{"formula": "Lu₂Si₂O₇ (lutetium pyrosilicate)", "sg": "#11", "case": "P at the O position (PO) (site 5 of 5), site fraction 1/28", "xc": "HSE06 hybrid DFT", "substitutional energy [eV]": 7.7}
{"formula": "Mn-Fe-Co-Ni compound MnFeCo₂Ni₄", "sg": "#99", "case": "Au at the Ni position (AuNi) (next to 4 Co, 4 Fe and 4 Ni), site fraction 1/16", "xc": "PET-OMat-S (machine-learned potential)", "substitutional energy [eV]": 0.6}
{"formula": "MgHgSe₂ (magnesium mercury selenide)", "sg": "#31", "case": "Cl at the Se position (ClSe) (next to 1 Hg and 3 Mg), site fraction 1/16", "xc": "SCAN+rVV10", "remark": "doubtful: it includes the strain energy of another functional's geometry", "substitutional energy [eV]": -0.2}
{"formula": "SnPb₅SSe₅", "sg": "#1", "case": "Sb at the Pb position (SbPb) (site 4 of 5), site fraction 1/15", "xc": "r2SCAN meta-GGA", "remark": "doubtful", "substitutional energy [eV]": 1.5}
{"formula": "Ta-Pd compound TaPd", "sg": "#129", "case": "Au at the Pd position (AuPd), site fraction 1/16", "xc": "SevenNet-l3i5 (machine-learned potential)", "substitutional energy [eV]": 0.4}
{"formula": "Nb6Zn7", "sg": "R-3m", "case": "Ga substituting for Zn (6-fold site), 1 in 28", "xc": "PET-OMAD-S (machine-learned potential)", "substitutional energy [eV]": -0.5}
{"formula": "Ca₅Ir₃O₁₂ (calcium iridium oxide)", "sg": "#189", "case": "Fe at the Ir position (FeIr), site fraction 1/6", "xc": "HSE06 hybrid DFT", "remark": "doubtful: the cells may be in different spin or electronic states, so their differences needn't come from the stated change", "substitutional energy [eV]": -4.5}
{"formula": "α-PbO2-type germania", "case": "Na at the Ge position (NaGe), site fraction 1/16", "xc": "AM05", "remark": "doubtful: it includes the strain energy of another functional's geometry", "substitutional energy [eV]": 7.3}
{"formula": "BaPd2Cu3", "sg": "P6/mmm", "case": "Ag substituting for Pd, 1 in 12", "xc": "MACE-MPA-0 (machine-learned potential)", "substitutional energy [eV]": 0.6}
{"formula": "L12 Co₃V", "case": "Zn at the vanadium position (Zn_V), site fraction 1/8", "xc": "PET-OMat-S (machine-learned potential)", "substitutional energy [eV]": 1.1}
{"formula": "ZrTi₂TaN₄ (zirconium titanium tantalum nitride)", "sg": "#10", "case": "Pb at the Zr position (PbZr), site fraction 1/4", "xc": "r2SCAN-L", "remark": "doubtful: it includes the strain energy of another functional's geometry", "substitutional energy [eV]": 7.5}
{"formula": "GaNaGeS₄", "sg": "#82", "case": "Fe at the Ge position (FeGe), site fraction 1/4", "xc": "r2SCAN meta-GGA", "substitutional energy [eV]": 1.0}
{"formula": "HgGe₂S₂", "sg": "#166", "case": "P at the S position (PS), site fraction 1/14", "xc": "HSE06 hybrid DFT", "remark": "doubtful: it includes the strain energy of another functional's geometry", "substitutional energy [eV]": 0.5}
{"formula": "K₂TlInO₄ (potassium thallium indium oxide)", "sg": "#10", "case": "Cd at the Tl position (CdTl), site fraction 1/6", "xc": "HSE06 hybrid DFT", "substitutional energy [eV]": 0.8}
{"formula": "Be2HgZn3Te6", "sg": "Cm", "case": "S substituting for Te (site 6 of 6), 1 in 18", "xc": "HSE06 hybrid DFT", "substitutional energy [eV]": -0.4}
{"formula": "Fe₆CoSi (iron cobalt silicide)", "sg": "#123", "case": "Al at the Si position (AlSi), site fraction 1/4", "xc": "DFT (PBEsol)", "substitutional energy [eV]": 0.7}
{"formula": "Ta₄C₂SbAs", "sg": "#187", "case": "Ge at the As position (GeAs), site fraction 1/4", "xc": "HSE06 hybrid DFT", "substitutional energy [eV]": 0.6}
{"formula": "LiAlMo₂O₈ (lithium aluminum molybdate)", "sg": "#2", "case": "vanadium at the Mo position (site 1 of 2), site fraction 1/8", "xc": "r2SCAN meta-GGA", "substitutional energy [eV]": 1.0}
{"formula": "Bi₂O₂Te (bismuth oxytelluride)", "sg": "#139", "case": "Ge at the Te position (GeTe), site fraction 1/5", "xc": "SOGGA", "remark": "doubtful: it includes the strain energy of another functional's geometry", "substitutional energy [eV]": 2.6}
{"formula": "rhombohedral bismuth", "sg": "#166", "case": "Sn at a substitutional site (SnBi), site fraction 1/32", "xc": "DFT (PBEsol)", "remark": "doubtful", "substitutional energy [eV]": 0.2}
{"formula": "Bi3SbS2Te4", "sg": "Pm", "case": "Ge substituting for Sb, 1 in 4", "xc": "HSE06+D3(BJ)", "remark": "doubtful: it includes the strain energy of another functional's geometry", "substitutional energy [eV]": 0.4}
{"formula": "HfTaC₂ (hafnium tantalum carbide)", "sg": "#166", "case": "Zr at the Ta position (ZrTa), site fraction 1/7", "xc": "DFT-LDA", "remark": "doubtful: it includes the strain energy of another functional's geometry", "substitutional energy [eV]": -0.4}
{"formula": "Sr-Pt-Au-Ga compound Sr₂Pt₃AuGa₄", "sg": "#21", "case": "Si at the Ga position (SiGa) (site 2 of 3), site fraction 1/12", "xc": "DFT (PBEsol)", "substitutional energy [eV]": -0.2}
{"formula": "stibnite Sb2S3", "sg": "Pnma", "case": "Br substituting for S (3-fold site), 1 in 24", "xc": "MACE-MPA-0 (machine-learned potential)", "remark": "doubtful: it includes the strain energy of another functional's geometry", "substitutional energy [eV]": -0.5}
{"formula": "vanadium aluminum carbide MAX phase", "sg": "#194", "case": "Mo at the Al position (Mo_Al), site fraction 1/8", "xc": "DFT-LDA", "remark": "doubtful: it includes the strain energy of another functional's geometry", "substitutional energy [eV]": 1.4}
{"formula": "Ba2TlNbO6", "sg": "I4/m", "case": "Hg substituting for Tl, 1 in 4", "xc": "HSE06 hybrid DFT", "remark": "doubtful: it includes the strain energy of another functional's geometry", "substitutional energy [eV]": 2.7}
{"formula": "Nb₂C (diniobium carbide)", "sg": "#164", "case": "Si at the C position (SiC), site fraction 1/9", "xc": "HSE06 hybrid DFT", "substitutional energy [eV]": 3.4}
{"formula": "Sc-Rh-Pd-Ga compound Sc₄RhPd₂Ga", "sg": "#166", "case": "Ag at the Pd position (AgPd), site fraction 1/8", "xc": "DFT (PBEsol)", "substitutional energy [eV]": 1.1}
{"formula": "Cs₂AuSb (cesium gold antimonide)", "sg": "#63", "case": "Te at the Sb position (TeSb), site fraction 1/8", "xc": "MACE-MPA-0 (machine-learned potential)", "substitutional energy [eV]": -0.8}
{"formula": "antiperovskite SnBa₃O", "sg": "#221", "case": "S at the O position (SO), site fraction 1/8", "xc": "MACE-MPA-0 (machine-learned potential)", "substitutional energy [eV]": 2.6}
{"formula": "wolframite-type indium niobate", "case": "Cd at the Nb position (CdNb), site fraction 1/4", "xc": "mBEEF", "remark": "doubtful: it includes the strain energy of another functional's geometry", "substitutional energy [eV]": 11.8}
{"formula": "In₂AlAs₃ (indium aluminum arsenide)", "sg": "#1", "case": "Zn at the In position (ZnIn) (site 1 of 4), site fraction 1/12", "xc": "DFT (PBEsol)", "substitutional energy [eV]": 0.5}